Simulation summary

| Crystal | Case | Theory | Remark | Average bond length for the stretching mode [Å] |
|---|---|---|---|---|
| Q³ α-cristobalite SiO₂(101) surface (4.9 SiOH nm⁻²) | band of the La-O stretch of OH bonded to La (one mode per cell) at the reacting site after the step La-O-H* + HfCl4 → La-O-HfCl3* + HCl (earlier: LaCp3 binds at O-H and loses Cp as CpH, then H2O replaces the grafted group's Cp with OH, releasing CpH (twice)), computational cell 1.6 nm² in area | rev-vdW-DF2 | the product may have lower forms | 2.244 |